DFT-HSE06 predicts that an Al substitutional on Ga (Al$_{\mathrm{Ga}}$) in rhombohedral ZnInGaO$_{4}$ (space group R3m) has an only stable charge state of 0.00 e. DFT-HSE06 gives HfBe2 (space group P6/mmm) (r2SCAN structure) (remark: the lattice has imaginary phonons at 295 K in one or more functionals) a Sharvin conductance per unit area through the (0001) plane of 0.894 ×10¹⁵ S/m², a Sharvin conductance per unit area through the (10$\bar{1}$0) plane of 0.743 ×10¹⁵ S/m², a Sharvin conductance per unit area through the (11$\bar{2}$0) plane of 0.757 ×10¹⁵ S/m² and a Sharvin conductance per unit area through the (10$\bar{1}$1) plane of 0.875 ×10¹⁵ S/m². r²SCAN+rVV10 predicts that Co_4/θ-TaN(0001):NH (1 ML, on the next N sites) (lowest form found, unreacted with the surface) (remark: this method missed its lab check; a lower flat form between the capping groups may have been missed; the program warned about an electronic state; the slab's magnetism may be an artefact; a cluster changed between flat and heaped in this method; its magnetic state differs between methods; an idealized termination; the reference is hcp Co, though this method puts fcc lower) has a ΔE per atom relative to bulk metal of 1.92 eV. transition-state theory with Eckart tunneling on r²SCAN-D4//ωB97X-D3(BJ) gives the gas-phase reaction of Rh(CH$_{2}$CHCH$_{2}$)$_{3}$ with (CH$_{3}$)$_{3}$CNH$_{2}$ to form Rh((CH$_{3}$)$_{3}$CNH)(CH$_{2}$CHCH$_{2}$)$_{2}$ by proton transfer and CH$_{3}$CHCH$_{2}$ elimination (remark: the same calculation in ωB97M-V missed its lab check on rates) a log₁₀ of the rate coefficient in cm³ molecule⁻¹ s⁻¹ at 100 °C in the high-pressure limit of -25.7, a log₁₀ of the rate coefficient in cm³ molecule⁻¹ s⁻¹ at 200 °C in the high-pressure limit of -23.7, a log₁₀ of the rate coefficient in cm³ molecule⁻¹ s⁻¹ at 300 °C in the high-pressure limit of -22.4 and a log₁₀ of the rate coefficient in cm³ molecule⁻¹ s⁻¹ at 400 °C in the high-pressure limit of -21.5. r²SCAN+rVV10 predicts that a single HF molecule interacting with a perfect freestanding hexagonal SiO$_{2}$ bilayer (in its physisorption well) has a calculated band gap at Γ for a periodic sheet of 84 atoms of 6.10 eV. DFT-HSE06 gives interstitial Mo in hexagonal La2O3 (space group P-3m1) (remark: a lower state may be missing; a further charge may be stable; this method missed its lab check) a highest stable defect charge state of 6 e and a minimum stable charge q$_{min}$ of 0.00 e. transition-state theory on r²SCAN+rVV10 gives (cyclopentadienyl)tris(dimethylamido)hafnium adsorbed on a full inhibitor layer of trichloro(propyl)silane (bound by Si(nPr)Cl3 → SiC3H7* + 3 Cl*; 1.3 per nm²), less one molecule per cell, on clean W(110) surface (1.48 nm² cell) (remark: not checked against measurements; the inhibitors move aside, over an unknown barrier; with estimated vibrations) an E$_{a}$(molecular desorption, 250 °C) in the Arrhenius rate law of 3.33 eV, a log10 of the attempt frequency for molecular desorption in s⁻¹ at 250 °C of 24.0, a decadic logarithm of the molecular desorption rate constant in s⁻¹ at 150 °C of -15.7, a decadic logarithm of the molecular desorption rate constant in s⁻¹ at 250 °C of -8.1 and a decadic logarithm of the molecular desorption rate constant in s⁻¹ at 350 °C of -3.0. transition-state theory on r²SCAN+rVV10 gives the reaction AlMe3 → AlMe2* + Me* (AlMe3 = trimethylaluminium) at a full inhibitor layer of aniline (bound by aniline → C6H6N* + ½ H2; 1.9 per nm²), less one molecule per cell, on clean Ru(0001) surface (1.57 nm² cell, gas at 10 Pa) (remark: not checked against measurements; other bonds change too; with estimated vibrations) a log10 k$_{r}$ (reverse reaction, k$_{r}$ in s⁻¹) at 250 °C of 10.0 and a log10 of the reactive sticking probability at 250 °C of 0.0. rev-vdW-DF2 on r²SCAN+rVV10 geometries predicts that one Ti atom on free-standing monolayer graphene with a V2 defect singly H-terminated at all 4 rim sites (remark: the same calculation in r2SCAN+rVV10 missed its lab check) has a depth of the deepest binding site below the free-atom energy (positive if bound) of 2.95 eV, a saddle-point energy for passing through, measured from the free-atom limit of -2.51 eV, a ΔE at the most stable site, relative to an adatom on the defect-free sheet of -1.18 eV and a ΔE$_{TS}$ for passing through the sheet (ref. adatom on pristine sheet) of -0.75 eV. DFT-HSE06 predicts that near-interface H interstitial in the o-HfO$_{2}$(100)/a-SiO$_{2}$ stack (0.8 Å into the amorphous SiO2 from interface 2, bonded to 1 O at charge +1, bonded to 2 Hf at charge -1) (remark: one site in one model; shallow levels aren't counted; its depth differs with its charge) has a stable charge state (E$_{F}$ at VBM of orthorhombic HfO$_{2}$) of 1 e and a favored charge state at E$_{F}$ = E$_{C}$ of orthorhombic HfO$_{2}$ of -1 e. transition-state theory on optB88-vdW//r²SCAN+rVV10 gives the reaction Ru(tmm)(CO)3 → C7H5O3Ru* + H* (by C-H scission; Ru(tmm)(CO)3 = tricarbonyl(trimethylenemethane)ruthenium) at a full inhibitor layer of pyridine (bound by pyridine → C5H4N* + ½ H2; 4.6 per nm²), less one molecule per cell, on bare Mo(110) (1.54 nm² cell, gas at 10 Pa) (remark: not checked against measurements; the inhibitors move aside, over an unknown barrier; with estimated vibrations) an E$_{a}$(from adsorbed state, 250 °C) in the Arrhenius rate law of 0.92 eV, a decadic logarithm of the rate coefficient in s⁻¹ for reaction out of the adsorbed state at 250 °C of 1.8, a log10 k$_{r}$ (reverse reaction, k$_{r}$ in s⁻¹) at 250 °C of 1.4 and a log10 of the reactive sticking probability at 250 °C of -10.7. DFT-HSE06 predicts that Si on Ga's site next to a vacancy of As in zinc-blende GaAs (space group F-43m) (net spin 1 μB at charge +1 and 0 μB at charge 0) (remark: one charge is never the lowest (negative U); such values missed their lab check) has a lattice relaxation energy in charge state +1, starting from the relaxed structure of charge state 0 of 0.24 eV, a Huang–Rhys factor S for relaxation in charge state +1 from the geometry of charge state 0 of 15, an effective vibrational quantum ħΩ at charge +1 along the generalized coordinate Q between charge states +1 and 0 of 16 meV, a lattice relaxation energy in charge state 0, starting from the relaxed structure of charge state +1 of 0.31 eV, a Huang–Rhys factor S for relaxation in charge state 0 from the geometry of charge state +1 of 16 and an effective vibrational quantum ħΩ at charge 0 along the generalized coordinate Q between charge states +1 and 0 of 19 meV. RPBE//r²SCAN+rVV10 gives the reaction H(g) + H* → H2(g) (abstraction by a radical) at a surface N adatom on H-covered InN(0001) with a 2×2 N-adatom reconstruction (1.30 nm² cell) (remark: not checked against measurements) an adsorption energy prior to reaction, negative for binding of 0.05 eV, a reaction energy from separated reactants to separated products of -0.02 eV, an E(adsorbed products) − E(separated reactants), before desorption of -0.02 eV and a ΔE$_{des}$ of the gaseous product of -0.01 eV. HSE06-D3(BJ)//r²SCAN+rVV10 with a CCSD(T) cluster correction predicts that the reaction SiH3(g) + H* → SiH4(g) (abstraction by a radical) at a surface Si atom on hydrogen-covered (111) surface of silicon (1.15 nm² cell) (remark: r2SCAN+rVV10 missed its lab check on barriers; no saddle was found) has an overall activation energy (maximum energy increase from any state to any later state, including desorption) of 0.18 eV. rev-vdW-DF2 gives atomic N adsorbed on Mo/N-terminated β-Mo2N(001) a net Bader charge of the adsorbate of -1.25 e, an adsorption-induced work function shift Δφ for a surface area of 1.08 nm² per adsorbate of 0.07 eV and a wavenumber of the stiffest harmonic adsorbate mode of 423 cm⁻¹. optB88-vdW//rev-vdW-DF2 predicts that an adlayer of dmap on Ni/Si-terminated NiSi(111) (1.54 nm² cell, dmap: 1-dimethylamino-2-propoxide) (remark: not checked against measurements; a forced packing, past saturation) has an E$_{form}$ per adsorbate (average), coverage 4.5 nm⁻², gas-phase references CH$_{4}$, H$_{2}$O, NH$_{3}$ and H$_{2}$ of 3.39 eV. r²SCAN+rVV10 predicts that an As substitutional on P (As$_{\mathrm{P}}$) in InP has a Q$_{Bader}$(As), q = 0 of -0.86 e. r²SCAN ΔSCF on HSE06 geometries predicts that an In atom (bonded to 5 O at 2.06 to 2.24 Å; 2.6 Å from the defect's centre; 4.1 Å into the amorphous InGaZnO4 from the interface) at an O vacancy (charge +2; 6.5 Å into the amorphous InGaZnO4 from the interface) in a stack of a-HfO$_{2}$/a-InGaZnO$_{4}$ stack (remark: atoms' shifts narrowly missed their lab check; one small model of the interface) has an In 3d CLS vs. the same atom with the defect absent of 0.72 eV. scalar-relativistic MP2 predicts that an isolated system of one neutral zinc atom and one neutral cadmium atom (lowest electronic state found, relative to the separate atoms) (remark: not checked against measurements) has an interatomic potential at 0.9 Å of 258.9 eV, an interatomic potential at 1 Å of 166.4 eV, an interatomic potential at 1.1 Å of 106.1 eV, an interatomic potential at 1.2 Å of 67.43 eV, an interatomic potential at 1.3 Å of 43.42 eV and an interatomic potential at 1.4 Å of 28.39 eV. PBE0-D3(BJ)//ωB97X-D3(BJ) gives the gas-phase dissociation Hf(NMe2)4 → Hf(NMe2)3 + NMe2 (remark: not checked against measurements) a BDE at 0 K of 3.95 eV. transition-state theory on optB88-vdW//r²SCAN+rVV10 predicts that the reaction AlMe2(OiPr) → AlMe(OiPr)* + Me* (AlMe2(OiPr) = isopropoxodimethylaluminium) at a full inhibitor layer of acetic acid (bound by AcOH → C2H3O2* + ½ H2; 6.7 per nm²), less one molecule per cell, on bare Cu(111) (1.48 nm² cell, gas at 10 Pa) (remark: not checked against measurements; an unconfirmed saddle; the inhibitors move aside, over an unknown barrier; with estimated vibrations) has a decadic logarithm of the rate coefficient in s⁻¹ for reaction out of the adsorbed state at 250 °C of 2.0. rev-vdW-DF2 predicts that a 2-atom Cu cluster on β-Si3N4(0001) with 6.0 Si-H and 6.0 NH per nm² (lowest form found, unreacted with the surface) (remark: the same calculation in r2SCAN+rVV10 missed its lab check) has a binding energy per atom relative to isolated adatoms (positive = bound) of 1.15 eV, a detachment energy of one atom to an isolated adatom of 2.29 eV, a ΔE per atom relative to bulk metal of 1.86 eV and an average energy per atom needed to remove all atoms of the cluster from the surface to vacuum as free atoms of 1.74 eV. r²SCAN on HSE06 geometries predicts that the La-H pair (La$_{\mathrm{Hf}}$–H$_{\mathrm{i}}$) in monoclinic HfO$_{2}$ (charge -1, spin 1/2, about C1 symmetry, nucleus: Hf with 7 O at 2.03 to 2.26 Å and 1 H at 2.37 Å, with the most spin) (remark: this charge is never the stable one) has a net spin within the atom's Voronoi cell of 0.295 electrons. r²SCAN+rVV10 gives 1,3-dimethylimidazol-2-ylidene adsorbed on diamond(100)-(2×1), with one H on each dimer atom (coverage 0.99 per nm², intact) (remark: not checked against measurements) a binding energy to the surface (negative if bound) of -0.53 eV.